- Ca$_2$Nb$_2$O$_7$ [P-1]: DFT (r2SCAN) hole effective mass along a direction 10° from [1−11] 15 m0, hole effective mass along a direction 21° from [1−1−1] 33 m0